Relaxed structures from a DFT study of interstitial O near the interface of amorphous ZrO2 on amorphous Al2O3

They can include metastable forms and reference structures, such as a clean host or a free molecule. Learned potentials proposed many of the starting structures, and made any amorphous part.

A periodic cell (Al52O159Zr40, charge -2), relaxed in r2SCAN:
251
Lattice="11 0 0 0 11 0 0 0 23.5601" pbc="T T T"
O 0.766 4.521 0.028
Zr 0.061 6.481 0.246
Zr 1.194 9.488 0.267
O 6.93 7.241 0.413
O 2.365 0.173 0.479
Zr 4.663 2.214 0.451
O 9.665 3.057 0.505
O 3.983 5.369 0.463
Zr 8.173 1.823 0.82
O 9.753 7.962 1.083
Zr 7.924 8.867 1.062
Zr 4.449 9.996 1.077
O 8.555 10.907 1.321
O 1.322 7.71 1.424
O 7.46 4.996 1.534
O 4.336 7.725 1.479
O 0.903 1.937 1.682
O 6.238 9.789 1.833
O 4.33 1.001 2.017
O 5.053 3.611 2.016
Zr 5.408 5.724 1.986
O 10.306 5.623 2.119
O 0.545 10.024 2.172
O 6.964 1.607 2.546
Zr 0.227 3.805 2.497
O 2.114 4.378 2.537
Zr 2.061 0.596 2.749
O 3.152 9.787 2.652
Zr 10.675 8.261 2.9
O 8.513 9.04 3.112
Zr 8.403 5.331 3.305
O 6.764 6.739 3.32
Zr 3.02 7.822 3.309
Zr 7.442 10.808 3.443
O 9.344 3.49 3.478
O 4.007 6.082 3.474
Zr 5.245 2.367 3.619
O 1.201 7.101 3.851
O 3.261 1.712 4.078
O 6.973 3.983 4.189
O 9.093 0.7 4.27
O 9.483 6.998 4.267
O 1.069 0.707 4.506
O 0.627 4.034 4.543
Zr 2.622 4.628 4.457
O 6.147 9.597 4.502
O 4.527 3.875 4.707
O 0.039 9.088 4.813
Zr 7.568 7.956 4.872
Zr 8.401 2.542 5.04
O 6.564 1.455 5.114
O 3.486 8.397 5.145
Zr 10.463 10.837 5.552
O 7.582 6.053 5.737
Zr 0.2 7.136 5.705
O 8.633 9.54 5.734
Zr 2.534 1.304 5.998
Zr 5.922 4.771 5.982
O 1.807 5.889 5.982
O 4.352 0.385 6.169
O 10.153 2.144 6.242
O 2.387 3.291 6.154
Zr 4.871 9.39 6.197
O 10.223 5.546 6.482
O 4.353 5.96 6.569
O 7.766 3.576 6.67
O 6.548 8.317 6.667
O 1.417 10.84 6.84
Zr 0.616 4.034 6.887
O 5.042 3.203 7.15
O 1.063 8.023 7.337
Zr 5.966 1.385 7.378
O 7.964 0.844 7.545
Zr 8.483 5.378 7.64
Zr 2.911 6.816 7.607
O 10.044 10.451 7.583
Zr 7.944 9.579 7.669
O 8.91 7.595 7.99
O 3.743 8.744 7.959
O 5.906 10.373 7.981
O 1.049 2.319 8.087
O 6.456 5.272 8.056
Zr 9.796 1.677 8.277
O 9.927 3.861 8.408
O 1.533 5.381 8.397
Zr 0.797 9.758 8.44
O 3.765 0.955 8.716
Zr 5.082 4.15 8.976
O 6.133 2.316 9.254
O 4.072 6.001 9.403
Zr 4.271 10.058 9.515
O 0.005 0.595 9.624
Zr 2.147 1.752 9.736
O 3.168 3.586 9.666
O 8.559 5.628 9.688
O 8.466 9.58 9.689
O 2.178 10.355 9.882
Zr 9.389 7.533 10.008
O 9.018 2.177 10.092
O 0.069 8.673 10.059
O 2.284 7.403 10.232
O 5.789 8.507 10.154
Zr 2.094 5.324 10.324
Zr 9.606 4.1 10.611
O 0.791 3.759 10.678
O 5.706 10.974 10.724
Zr 4.458 7.24 11.04
O 5.588 4.055 11.054
O 10.618 6.097 11.132
Zr 5.615 1.915 11.178
Zr 7.2 9.688 11.233
O 3.684 1.628 11.428
Zr 10.128 0.834 11.478
O 3.67 9.071 11.477
Zr 1.554 8.939 11.56
O 8.361 7.923 11.67
O 1.256 1.452 11.768
O 8.111 0.451 11.981
O 8.232 4.464 12.177
O 3.205 5.927 12.175
O 6.133 6.57 12.227
O 10.147 2.724 12.293
Al 6.509 4.842 12.281
O 10.913 10.087 12.323
Al 0.851 3.192 12.38
Al 2.716 1.241 12.888
Al 10.761 6.29 12.894
O 6.428 2.183 13.018
O 1.124 7.46 13.055
Al 7.482 7.388 13.154
O 6.883 9.144 13.224
O 0.612 4.776 13.28
O 2.096 10.482 13.395
O 2.208 2.919 13.546
Al 8.081 1.393 13.561
O 9.075 6.36 13.718
O 4.222 0.66 13.83
Al 2.726 6.596 13.786
O 9.772 0.735 13.895
Al 8.395 4.584 14.128
O 6.608 4.658 14.059
Al 0.298 10.677 14.054
O 3.526 8.199 14.171
Al 5.581 1.552 14.447
Al 3.549 10.024 14.424
O 8.641 2.858 14.499
O 4.359 5.875 14.668
O 6.999 0.508 14.772
Al 1.506 4.084 14.848
O 6.744 7.319 14.933
Al 6.832 9.739 14.88
O 0.841 1.202 15.066
Al 10.214 2.129 15.1
Al 4.885 7.544 15.188
Al 5.392 4.641 15.313
O 1.934 5.829 15.265
O 10.816 9.65 15.418
O 5.16 9.515 15.472
O 5.194 2.848 15.588
O 10.834 3.817 15.553
O 8.224 9.181 15.823
O 8.423 5.227 15.978
O 3.025 10.778 15.959
Al 8.211 7.293 16.057
Al 2.165 1.327 16.22
O 2.376 3.182 16.175
O 9.985 7.084 16.393
O 9.645 1.222 16.513
Al 9.327 10.422 16.538
Al 10.235 5.181 16.635
Al 0.053 8.46 16.701
O 4.318 7.375 16.86
Al 2.227 6.244 16.998
O 5.848 4.911 17.064
Al 4.336 10.28 17.16
Al 5.483 2.406 17.339
O 5.254 0.735 17.416
O 1.621 7.922 17.356
Al 7.631 4.665 17.514
O 7.228 2.849 17.558
O 0.685 5.53 17.597
Al 8.507 1.661 17.748
O 7.382 7.162 17.664
O 10.337 9.696 17.835
O 8.003 10.984 17.782
O 2.427 1.526 17.933
Al 2.507 3.369 17.968
Al 5.635 7.619 17.978
O 9.545 4.351 18.107
O 3.159 5.178 18.071
O 5.55 9.343 18.202
O 2.979 10.055 18.406
O 4.361 3.154 18.552
Al 4.862 4.973 18.616
Al 2.126 8.648 18.896
Al 6.906 10.224 18.887
O 1.139 3.553 19.15
O 9.165 2.022 19.311
Al 0.124 5.068 19.28
O 7.612 5.13 19.261
O 5.314 6.577 19.327
Al 2.664 0.503 19.443
Al 8.06 6.963 19.425
Al 10.672 10.361 19.451
O 9.79 6.817 19.665
O 7.73 8.852 19.661
O 0.843 0.611 19.757
Al 8.796 3.812 19.764
O 0.668 8.963 19.866
O 6.689 0.422 20.242
O 3.032 7.907 20.191
O 1.115 6.207 20.302
Al 0.96 2.298 20.391
O 5.295 4.415 20.396
O 2.723 2.006 20.456
Al 3.935 3.223 20.614
O 9.433 10.76 20.608
Al 8.261 1.254 20.696
O 10.219 4.205 20.748
Al 0.011 7.545 20.679
O 3.735 10.646 20.759
O 7.762 2.988 20.955
Al 5.798 6.042 21.08
Al 2.702 6.308 21.077
O 7.31 6.975 21.121
Al 3.998 8.897 21.337
Al 5.278 0.288 21.439
O 2.977 4.539 21.403
Al 7.274 8.7 21.368
O 5.037 2.21 21.596
O 5.688 9.379 21.603
Al 6.372 3.421 21.833
O 4.435 6.951 21.862
O 0.45 2.389 22.093
O 0.108 8.073 22.378
Al 9.472 10.64 22.385
O 8.433 1.04 22.468
O 6.469 5.046 22.461
Al 10.364 3.85 22.59
O 8.365 9.283 22.606
O 2.107 6.436 22.809
O 9.409 5.511 22.942
O 3.236 8.896 23.04
O 0.05 10.941 23.046
O 5.139 0.316 23.228
Al 2.546 4.559 23.204
Al 1.284 1.578 23.498
O 6.582 2.705 23.491
O 2.802 2.777 23.453
Al 7.73 5.738 23.472
Al 3.644 7.087 23.511

A periodic cell (Al52O159Zr40, charge -2), relaxed in r2SCAN:
251
Lattice="11 0 0 0 11 0 0 0 23.5601" pbc="T T T"
Al 3.322 7.086 0.13
O 0.769 4.46 0.212
Zr 0.056 6.48 0.291
Zr 1.156 9.409 0.342
Zr 4.694 2.134 0.367
O 7.217 7.277 0.428
O 2.475 0.037 0.552
O 3.773 5.354 0.573
O 9.694 3.041 0.716
Zr 8.187 1.764 0.798
O 8.954 10.906 0.863
O 10.145 8.385 0.982
Zr 8.057 8.982 0.985
Zr 4.527 9.924 1.083
O 1.74 7.523 1.332
O 1.036 1.811 1.421
O 4.463 7.702 1.447
O 7.418 4.966 1.548
O 6.422 9.915 1.767
Zr 5.346 5.721 1.931
O 4.488 0.968 1.981
O 5.051 3.588 1.952
O 10.066 6.107 2.152
O 0.732 9.893 2.323
Zr 0.153 3.246 2.488
O 7.136 1.482 2.582
O 3.37 9.758 2.74
Zr 2.08 0.555 2.782
Zr 10.501 8.272 3.016
O 8.495 9.03 3.059
O 1.587 4.339 3.224
Zr 8.408 5.377 3.276
O 3.896 6.063 3.419
O 6.661 6.637 3.367
Zr 2.971 7.882 3.363
Zr 5.335 2.332 3.496
O 9.51 3.675 3.697
Zr 7.365 10.694 3.75
O 0.497 1.672 3.791
O 3.358 1.724 4.001
O 1.103 7.334 3.981
O 6.988 3.853 4.161
O 9.096 0.689 4.296
O 9.339 7.044 4.427
O 5.887 9.348 4.414
O 4.553 3.796 4.691
Zr 2.798 4.766 4.712
O 1.834 10.864 4.746
Zr 7.388 7.841 4.911
O 10.671 9.196 4.941
Zr 8.416 2.5 5.04
O 6.571 1.338 5.102
Zr 10.851 0.165 5.333
O 3.432 8.125 5.369
O 8.105 9.71 5.568
O 7.507 5.938 5.739
Zr 0.018 7.239 5.819
Zr 2.755 1.306 5.912
O 2.046 3.273 6.004
Zr 5.938 4.6 5.976
O 1.616 5.879 6.007
O 4.457 0.335 6.209
Zr 4.843 9.315 6.229
O 10.153 2.182 6.267
O 10.169 5.445 6.423
O 4.156 5.688 6.483
O 7.651 3.442 6.701
O 6.455 8.18 6.725
O 1.397 0.295 7.077
O 4.907 3.112 7.17
Zr 0.618 4.168 7.206
O 1.087 8.135 7.304
O 10.027 10.479 7.347
Zr 5.968 1.367 7.459
Zr 2.898 6.885 7.496
Zr 8.433 5.39 7.628
Zr 7.955 9.619 7.57
O 7.945 0.829 7.659
O 9.043 7.607 7.799
O 6.393 5.239 8.008
O 3.747 8.72 8.009
O 5.93 10.321 7.981
Zr 9.763 1.668 8.268
O 0.924 2.538 8.385
O 9.808 3.941 8.43
Zr 0.699 9.871 8.388
O 1.516 5.542 8.459
O 3.858 0.981 8.737
Zr 5.022 4.161 8.987
O 6.15 2.383 9.281
O 4.069 6.053 9.403
Zr 4.275 10.075 9.534
O 10.873 0.51 9.599
O 8.453 9.542 9.617
Zr 2.183 1.72 9.733
O 3.125 3.618 9.667
O 8.499 5.728 9.653
O 2.165 10.421 9.846
Zr 9.389 7.586 9.966
O 0.086 8.704 9.999
O 9.043 2.232 10.099
O 5.782 8.533 10.173
O 2.284 7.437 10.341
Zr 2.135 5.382 10.407
Zr 9.564 4.179 10.631
O 5.722 0.008 10.702
O 0.731 3.941 10.733
O 5.532 4.082 11.068
Zr 4.449 7.298 11.055
Zr 5.616 1.938 11.197
O 10.524 6.197 11.155
Zr 7.22 9.716 11.204
O 3.676 1.649 11.429
Zr 10.1 0.899 11.482
Zr 1.538 8.999 11.542
O 3.67 9.152 11.464
O 8.36 7.96 11.64
O 1.237 1.527 11.705
O 8.084 0.501 11.955
O 8.18 4.501 12.164
O 3.211 5.919 12.198
O 6.115 6.609 12.225
O 10.126 2.787 12.301
Al 6.457 4.878 12.291
O 10.884 10.127 12.3
Al 0.819 3.272 12.378
Al 2.683 1.287 12.883
Al 10.734 6.358 12.909
O 6.396 2.205 13.039
Al 7.48 7.424 13.136
O 1.116 7.509 13.054
O 6.895 9.183 13.196
O 0.585 4.844 13.3
O 2.07 10.52 13.359
O 2.168 2.959 13.529
Al 8.047 1.413 13.565
O 9.041 6.398 13.714
O 4.179 0.702 13.842
Al 2.705 6.622 13.794
O 9.754 0.767 13.862
Al 0.27 10.692 14.045
Al 8.364 4.611 14.131
O 6.581 4.691 14.062
O 3.516 8.224 14.142
Al 3.522 10.048 14.406
Al 5.552 1.563 14.478
O 8.615 2.881 14.487
O 4.347 5.911 14.672
O 6.98 0.516 14.762
Al 1.485 4.109 14.857
O 6.731 7.367 14.916
Al 6.82 9.743 14.87
O 0.824 1.215 15.046
Al 10.195 2.149 15.082
Al 4.87 7.58 15.186
Al 5.368 4.671 15.322
O 1.93 5.846 15.267
O 5.139 9.534 15.443
O 10.8 9.664 15.413
O 10.812 3.828 15.539
O 5.169 2.888 15.583
O 8.211 9.199 15.823
O 2.976 10.755 15.948
O 8.406 5.239 15.967
Al 8.193 7.314 16.055
Al 2.144 1.321 16.218
O 2.355 3.179 16.164
O 9.97 7.098 16.385
O 9.623 1.227 16.483
Al 9.318 10.428 16.548
Al 10.218 5.194 16.625
Al 0.042 8.473 16.705
O 4.31 7.407 16.86
Al 2.217 6.249 17.006
O 5.831 4.914 17.073
Al 4.316 10.285 17.144
O 5.218 0.761 17.306
Al 5.47 2.428 17.328
O 1.608 7.924 17.355
O 7.221 2.851 17.534
Al 7.617 4.665 17.502
O 0.677 5.519 17.567
Al 8.505 1.672 17.734
O 7.358 7.159 17.652
O 10.325 9.701 17.843
O 7.999 10.995 17.786
O 2.433 1.522 17.927
Al 2.502 3.366 17.957
Al 5.62 7.634 17.994
O 9.541 4.353 18.094
O 3.165 5.168 18.051
O 5.559 9.37 18.18
O 2.974 10.048 18.4
O 4.363 3.151 18.579
Al 4.863 4.98 18.64
Al 2.118 8.642 18.904
Al 6.937 10.193 18.89
O 1.125 3.539 19.117
O 7.601 5.123 19.238
O 9.19 2.03 19.284
Al 0.113 5.053 19.254
O 5.298 6.587 19.345
Al 2.637 0.483 19.447
Al 8.041 6.928 19.424
Al 10.647 10.345 19.489
O 7.738 8.808 19.64
O 0.821 0.608 19.734
O 9.777 6.765 19.659
Al 8.796 3.814 19.758
O 0.653 8.943 19.866
O 6.702 0.379 20.244
O 1.139 6.192 20.205
O 3.031 7.886 20.179
Al 0.92 2.301 20.364
O 5.284 4.426 20.432
O 2.693 1.98 20.46
Al 3.929 3.186 20.594
O 9.43 10.774 20.646
Al 8.282 1.254 20.655
Al 0.019 7.494 20.652
O 7.678 2.985 20.843
O 10.225 4.162 20.768
O 3.702 10.607 20.774
Al 5.735 6.064 21.145
Al 2.698 6.276 21.055
O 7.287 6.942 21.128
Al 7.278 8.678 21.346
Al 5.27 0.223 21.398
O 2.952 4.49 21.358
Al 3.964 8.826 21.385
O 5.042 2.174 21.569
O 5.667 9.311 21.569
Al 6.354 3.43 21.801
O 4.342 6.901 21.93
O 0.482 2.395 22.098
O 8.593 1.254 22.392
O 0.101 7.942 22.352
O 6.426 5.043 22.531
O 8.368 9.336 22.514
Al 9.498 10.741 22.517
Al 10.408 3.791 22.676
O 1.987 6.309 22.713
O 0.247 10.897 22.88
O 9.444 5.405 22.998
Al 2.492 4.497 23.143
O 3.167 8.848 23.053
O 5.173 0.248 23.182
Al 1.427 1.4 23.317
O 2.86 2.71 23.35
O 6.612 2.672 23.456
Al 7.763 5.692 23.491

A periodic cell (Al52O159Zr40, charge -1, net moment 1 μB), relaxed in r2SCAN:
251
Lattice="11 0 0 0 11 0 0 0 23.5601" pbc="T T T"
O 0.775 4.495 0.106
Zr 0.085 6.525 0.121
Al 3.337 7.12 0.054
Zr 4.666 2.244 0.42
O 7.189 7.283 0.438
Zr 1.169 9.455 0.363
O 2.372 0.141 0.544
O 9.695 3.102 0.522
O 3.781 5.395 0.517
Zr 8.196 1.858 0.839
Zr 4.542 9.966 1.002
O 10.151 8.225 1.077
Zr 8.133 8.891 1.119
O 1.707 7.555 1.204
O 4.454 7.735 1.381
O 8.639 10.973 1.443
O 7.5 4.97 1.511
O 0.895 1.89 1.67
O 6.357 9.783 1.762
Zr 5.409 5.737 1.863
O 4.391 1.068 1.988
O 5.076 3.657 1.963
O 10.363 5.803 2.074
Zr 0.15 3.796 2.278
O 0.82 9.804 2.353
O 7.029 1.673 2.596
Zr 2.131 0.556 2.74
O 2.136 4.17 2.73
O 3.401 9.847 2.657
Zr 10.871 7.88 3.025
Zr 3.193 7.878 3.239
O 8.561 9.005 3.179
Zr 8.345 5.29 3.32
O 6.789 6.715 3.285
O 9.34 3.431 3.392
O 4.128 6.093 3.417
Zr 7.473 10.83 3.374
Zr 5.211 2.407 3.596
O 1.539 6.889 3.698
O 3.339 1.541 4.123
O 6.971 3.996 4.233
O 0.623 4.184 4.214
O 9.476 6.887 4.288
O 9.017 0.547 4.546
O 1.035 0.733 4.486
Zr 2.579 4.988 4.578
O 6.281 9.67 4.567
O 4.421 3.9 4.658
O 0.211 8.836 4.845
Zr 7.523 7.945 4.858
O 6.483 1.525 5.139
Zr 8.395 2.525 5.076
O 3.62 8.427 5.109
Zr 10.632 10.626 5.495
O 7.435 6.083 5.789
O 8.974 9.007 5.944
Zr 2.48 1.389 5.98
O 2.206 3.403 6.013
Zr 5.776 4.783 5.956
O 1.39 6 6.101
Zr 10.58 7.221 6.203
O 4.288 0.435 6.272
O 10.128 2.369 6.266
O 9.952 5.252 6.303
Zr 4.852 9.459 6.256
O 4.009 5.892 6.395
O 7.557 3.485 6.718
O 6.579 8.428 6.713
O 1.42 10.837 6.804
Zr 0.536 4.101 6.972
O 4.86 3.246 7.165
Zr 5.918 1.493 7.333
O 7.958 0.881 7.47
O 0.971 8.121 7.464
O 10.045 10.565 7.538
Zr 2.717 6.87 7.603
Zr 7.934 9.772 7.608
Zr 8.342 5.25 7.672
O 9.318 7.226 7.893
O 6.288 5.336 8
O 3.719 8.771 7.961
O 5.903 10.482 8.005
O 1.052 2.325 8.073
Zr 9.809 1.708 8.245
O 9.872 3.884 8.476
O 1.412 5.421 8.47
Zr 0.78 9.861 8.522
O 3.755 1.006 8.807
Zr 4.99 4.177 9.002
O 6.12 2.386 9.235
O 3.982 6.038 9.374
O 8.377 9.372 9.515
Zr 4.266 10.094 9.537
O -0.001 0.622 9.627
O 3.102 3.636 9.699
O 8.42 5.593 9.725
Zr 2.132 1.792 9.78
O 2.173 10.392 9.925
Zr 9.419 7.437 9.996
O 9.002 2.146 10.079
O 5.756 8.525 10.148
O 0.012 8.721 10.083
O 2.218 7.429 10.253
Zr 2.034 5.357 10.391
Zr 9.548 4.068 10.64
O 0.75 3.75 10.687
O 5.722 10.984 10.743
Zr 4.433 7.252 11.021
O 5.529 4.081 11.065
O 10.601 6.082 11.127
Zr 5.595 1.933 11.158
Zr 7.203 9.652 11.197
Zr 10.132 0.839 11.498
O 3.669 1.665 11.451
O 3.658 9.079 11.474
O 8.389 7.918 11.645
Zr 1.536 8.951 11.595
O 1.242 1.461 11.79
O 8.139 0.393 11.954
O 8.194 4.447 12.185
O 3.195 5.945 12.177
O 6.126 6.589 12.205
O 10.114 2.728 12.297
Al 6.476 4.859 12.279
O 10.91 10.098 12.337
Al 0.825 3.196 12.394
Al 2.709 1.255 12.91
Al 10.742 6.293 12.908
O 6.434 2.162 12.986
Al 7.486 7.385 13.139
O 1.104 7.461 13.055
O 6.882 9.14 13.182
O 0.603 4.785 13.265
O 2.092 10.489 13.395
Al 8.078 1.379 13.544
O 2.189 2.929 13.552
O 9.061 6.348 13.698
O 4.215 0.672 13.835
Al 2.732 6.604 13.797
O 9.776 0.747 13.884
Al 8.37 4.574 14.133
O 6.587 4.67 14.053
Al 0.299 10.686 14.069
O 3.517 8.209 14.174
Al 5.585 1.555 14.441
Al 3.548 10.031 14.426
O 8.618 2.848 14.498
O 6.999 0.496 14.744
O 4.359 5.898 14.675
Al 1.502 4.084 14.854
O 6.75 7.34 14.92
Al 6.833 9.727 14.854
O 0.835 1.203 15.082
Al 10.198 2.129 15.108
Al 4.886 7.564 15.197
Al 5.384 4.656 15.318
O 1.937 5.825 15.251
O 10.809 9.646 15.411
O 10.821 3.817 15.529
O 5.165 9.517 15.458
O 5.196 2.866 15.571
O 8.22 9.188 15.813
O 8.415 5.226 15.972
O 3.023 10.775 15.955
Al 8.2 7.309 16.073
Al 2.172 1.325 16.227
O 2.379 3.184 16.173
O 9.98 7.082 16.379
O 9.624 1.216 16.514
Al 9.319 10.415 16.543
Al 10.23 5.184 16.614
Al 0.055 8.454 16.689
O 4.336 7.394 16.874
Al 2.238 6.237 16.988
O 5.856 4.91 17.069
Al 4.357 10.294 17.151
Al 5.488 2.427 17.322
O 1.629 7.914 17.329
O 5.256 0.761 17.359
O 7.233 2.846 17.544
Al 7.642 4.651 17.508
O 0.701 5.5 17.546
O 7.377 7.186 17.68
Al 8.493 1.646 17.76
O 10.337 9.687 17.824
O 8.014 10.964 17.816
O 2.469 1.531 17.934
Al 2.528 3.373 17.961
Al 5.637 7.646 18.007
O 9.566 4.35 18.099
O 3.188 5.18 18.062
O 5.574 9.373 18.215
O 3.001 10.059 18.385
O 4.391 3.166 18.582
Al 4.897 4.992 18.632
Al 2.157 8.644 18.861
Al 6.945 10.198 18.942
O 1.162 3.535 19.133
Al 0.145 5.042 19.226
O 7.621 5.12 19.248
O 9.135 2.044 19.321
Al 2.693 0.489 19.439
O 5.331 6.592 19.36
Al 10.698 10.366 19.427
Al 8.037 6.947 19.455
O 9.771 6.816 19.641
O 0.866 0.615 19.742
O 7.712 8.819 19.744
Al 8.817 3.829 19.77
O 0.7 8.972 19.821
O 3.074 7.909 20.146
O 1.151 6.226 20.155
O 6.72 0.418 20.278
Al 1.001 2.292 20.384
O 5.35 4.428 20.428
O 2.756 1.983 20.46
Al 3.984 3.199 20.564
Al 0.034 7.538 20.588
O 9.46 10.78 20.583
Al 8.277 1.28 20.73
O 10.264 4.216 20.731
O 3.775 10.62 20.745
O 7.826 3.039 21.033
Al 2.723 6.297 20.983
Al 5.74 6.069 21.16
O 7.307 6.926 21.188
O 2.996 4.512 21.322
Al 5.294 0.279 21.437
Al 3.998 8.861 21.364
Al 7.287 8.662 21.466
O 5.075 2.215 21.578
O 5.694 9.349 21.693
Al 6.382 3.454 21.842
O 4.354 6.945 21.913
O 0.464 2.388 22.087
O 0.073 8.058 22.282
Al 9.541 10.646 22.341
O 8.502 1.044 22.5
Al 10.386 3.838 22.561
O 6.378 5.065 22.583
O 1.992 6.349 22.627
O 8.429 9.313 22.637
O 9.446 5.49 22.906
O 3.163 8.916 23.021
Al 2.518 4.529 23.101
O 0.086 10.95 23.074
O 5.152 0.351 23.213
O 2.788 2.755 23.413
Al 1.29 1.523 23.49
O 6.613 2.693 23.487
Al 7.776 5.724 23.45
